DFT results

At the r2SCAN meta-GGA level, Ba3IrN3 (space group P63/m) shows a G of 30.3 GPa, a Young's modulus E of 77.1 GPa, a Poisson's ratio (μ) of 0.27, a density of 6.72 g/cc, a B of 56.8 GPa and an A^U of 0.09.

According to r²SCAN+U, Sr2MnTeO6 (space group I4/m) has an electron effective mass for density of states calculations of 0.43 m_e, a N_c at 300 K of 7.1e+18 cm⁻³, an energy separation to the next conduction band of the same spin of 1.70 eV, an effective mass of holes of 1.1 m_e, a m*_DOS,h of 2.5 m_e and a VB effective density of states at 300 K of 9.9e+19 cm⁻³.

At the r2SCAN meta-GGA level, the La-Sc-Sn compound La2ScSn2 (space group Immm) shows a volume per atom of 30.8 Å³ per atom.

According to r2SCAN meta-GGA, the Hf-Ir-Pd compound Hf2IrPd (space group Cmcm) has an imaginary part of the interband dielectric function at 3 eV of 11 and an imaginary part of the interband dielectric function at 5 eV of 11.